r²SCAN + transition-state theory with r²SCAN vibrations predicts that RhSi (rhodium silicide) (No. 62) (Rh-rich by 0.2 at.%) (remark: this method missed its lab check on diffusion in compounds; a lower path may exist) has a Arrhenius activation energy at 300 °C of the net-transport (not tracer) diffusivity of Si (along a) of 1.51 eV, a log10 of the net-transport (not tracer) diffusivity of Si in cm²/s at 100 °C (along a) of -26.0, a log10 of the net-transport (not tracer) diffusivity of Si in cm²/s at 300 °C (along a) of -18.9, a log10 of the net-transport (not tracer) diffusivity of Si in cm²/s at 400 °C (along a) of -16.9, a prefactor of the net-transport (not tracer) diffusivity of Si (along a) of 2e-06 cm²/s and an activation volume of the net-transport (not tracer) diffusivity of Si (along a) of 0.63 atomic volumes.

PBEsol + transition-state theory with r²SCAN vibrations predicts that TiSi$_{2}$ (titanium disilicide) (No. 70) (stoichiometric composition, axes labelled so that a < b < c) (remark: the same calculation in r2SCAN missed its lab check on diffusion in compounds; leaves out a mechanism that could be faster; a lower path may exist) has a Arrhenius activation energy at 300 °C of the net-transport (not tracer) diffusivity of Si (along c) of 2.83 eV, a log10 of the net-transport (not tracer) diffusivity of Si in cm²/s at 100 °C (along c) of -39.1, a log10 of the net-transport (not tracer) diffusivity of Si in cm²/s at 300 °C (along c) of -25.7 and a log10 of the net-transport (not tracer) diffusivity of Si in cm²/s at 400 °C (along c) of -22.0.

PBEsol + transition-state theory with r²SCAN vibrations gives ScSi (scandium monosilicide) (No. 63) (Si-rich by 0.2 at.%) (remark: the same calculation in r2SCAN missed its lab check on diffusion in compounds; a lower path may exist) a Arrhenius activation energy at 300 °C of the net-transport (not tracer) diffusivity of Si (along b) of 2.74 eV, a log10 of the net-transport (not tracer) diffusivity of Si in cm²/s at 100 °C (along b) of -42.1, a log10 of the net-transport (not tracer) diffusivity of Si in cm²/s at 300 °C (along b) of -29.2 and a log10 of the net-transport (not tracer) diffusivity of Si in cm²/s at 400 °C (along b) of -25.6.

PBEsol + transition-state theory with r²SCAN vibrations gives NiSi (nickel monosilicide) (No. 62) (Ni-rich by 0.2 at.%) (remark: the same calculation in r2SCAN missed its lab check on diffusion in compounds; a lower path may exist) a Arrhenius activation energy at 300 °C of the net-transport (not tracer) diffusivity of Si (along c) of 2.32 eV, a log10 of the net-transport (not tracer) diffusivity of Si in cm²/s at 100 °C (along c) of -33.5, a log10 of the net-transport (not tracer) diffusivity of Si in cm²/s at 300 °C (along c) of -22.6 and a log10 of the net-transport (not tracer) diffusivity of Si in cm²/s at 400 °C (along c) of -19.6.

r²SCAN + transition-state theory with r²SCAN vibrations gives IrSi (iridium monosilicide) (No. 62) (at stoichiometry) (remark: this method missed its lab check on diffusion in compounds; the perfect crystal would probably distort at 0 K; the crystal distorts easily, so it may depend on the cell; may not be converged with the cell's size; a lower path may exist) a Arrhenius activation energy at 300 °C of the net-transport (not tracer) diffusivity of Si (along b) of 3.12 eV, a log10 of the net-transport (not tracer) diffusivity of Si in cm²/s at 100 °C (along b) of -45.3, a log10 of the net-transport (not tracer) diffusivity of Si in cm²/s at 300 °C (along b) of -30.6, a log10 of the net-transport (not tracer) diffusivity of Si in cm²/s at 400 °C (along b) of -26.6, a prefactor of the net-transport (not tracer) diffusivity of Si (along b) of 0.0006 cm²/s and an activation volume of the net-transport (not tracer) diffusivity of Si (along b) of 0.99 atomic volumes.